Computed values

formula; symmetry; functional; remark; result
Al9Ir3Sc2(010) surface; C2/c; r²SCAN; -; surface energy 1.7 J/m2
BaIrGe; P4/nmm; r²SCAN; -; bulk modulus 32 GPa
In2Tl2SiS6; I4/mcm; r2SCAN+rVV10; -; net moment 0.0 μB/atom
SnAl7Ga2Mn8; P4/nmm; r²SCAN; -; net moment 0.0 μB/atom
Li2H4TeO6; C2/c; r2SCAN+rVV10; -; bulk modulus 56 GPa
TlZr3B5; R-3m; r²SCAN; -; net moment 0.0 μB/atom
Cs4Zr12C9O6; P-3; r2SCAN+rVV10; -; "density 3.80 g/cm³; cohesive energy 6.87 eV/atom"
Sn4Rh3Rb3O14; P1; r²SCAN; -; volume 17 Å³/atom
TcNbBaO7; R-3; r²SCAN; -; energy of formation -2.5 eV/atom
ordered ZnTe0.5S0.5; Cm; HSE06; -; computed least direct gap 2.11 eV
Pd8Ba8O23; P-1; r²SCAN; the magnetic order is undecided; net moment 0.0 μB/atom
GaBa3O(110) surface; Pm-3m; RPBE; on (110), next to Ba and Ga; "barrier to splitting adsorbed N2 in RPBE 1.44 eV; barrier to splitting gaseous N2 in RPBE 1.05 eV; energy of N2's fragments side by side in RPBE -0.42 eV; transition-state energy for splitting N2 in RPBE 1.05 eV"